Q: What does PBEsol give for the band of the umbrella of CH3 bonded to N (3 modes per cell) at the reacting site after the step O-H* + Hf(NEtMe)4 → O-Hf(NEtMe)3* + HNEtMe on Si(100)-2×1 saturated with one OH and one H per dimer (OH groups aligned on one side of the row) (1.2 nm² surface cell) (remark: the product may have lower forms)?
A: The intensity-weighted mean harmonic frequency is 1376 cm^-1.